Computed values

SrPbF6 in R-3; PBEsol+D3(BJ); average high-frequency dielectric constant: 2.810; static refractive index n(0) averaged over directions: 1.676; birefringence Δn (n_e − n_o): 0.086